Computed values

Compound & Symmetry & Case & Functional & Volume per atom [Å3/atom] \\
\hline
orthorhombic Co4 Nb3 Ru5 & Pmmm, No. 47 & - & MS1 & 13.2 \\
tetragonal In2 Mg1 Se4 & P$\bar{4}$2m, No. 111 & - & r2SCAN+D3(BJ) & 28.0 \\
triclinic Ge2 Mg3 O12 Si2 Zn1 & P1, No. 1 & - & LAK & 10.8 \\
trigonal Nb3 S2 Te4 & P3m1, No. 156 & under 4.5 GPa & r2SCAN+D3(BJ) & 22.6 \\
ScHfPt4Si2 & Amm2 & - & DFT-r2SCAN & 15.9 \\
monoclinic Ag2 As2 Au1 K3 & C2/m, No. 12 & - & PET-OMat-S (machine-learned potential) & 28.9 \\
monoclinic C1 In1 S1 Sc1 & P2/m, No. 10 & - & PET-MAD-S 1.6 (machine-learned potential) & 16.0 \\
trigonal Al3 As3 In1 Sb1 & P3m1, No. 156 & +2% biaxial strain parallel to (0001) & PET-MAD-S 1.6 (machine-learned potential) & 26.6 \\